DFT results

compound, space group, method, result, measured
GdSBr, P2₁/c, DFT-r2SCAN, cell volume per atom 27 Å^3/atom, -
AlBe₄C₂N, P3̄m1, DFT-r2SCAN, K0 191 GPa, -
ZrNi2, Fd-3m, DFT-r2SCAN, K0 181 GPa, -
KZr3Te6, R-3, r2SCAN+rVV10, formation energy from the elements -1.1 eV/atom, -
tetragonal HfSrO₃, I4/mcm, r2SCANh, formation energy from the elements -3.7 eV/atom, HfSrO3 (monoclinic): formation enthalpy = -1783.6 kJ/mol (298 K)
WTeSe, P6₃mc, DFT-HSE06, calculated direct band gap 1.71 eV, -
TlBiS2, C2/c, r2SCAN+rVV10, modulus of rigidity 13.8 GPa; Young's modulus 35.3 GPa, -
Li6SeS2, Immm, DFT-PBE, net magnetization 0.0 μB/atom, -